Computed values

crystal; symmetry; system; method; remark; pair association energy (negative favors association) [eV]
Ga2Al5SiP2Sb6; Cm, monoclinic; pair in the middle configuration; DFT (LDA); doubtful: it includes the strain energy of another functional's geometry; -0.012
Ga8As5SeSb2; P1, triclinic; dopants close together; DFT (r2SCAN); doubtful: the reference from which the result counts may be unsound; 0.171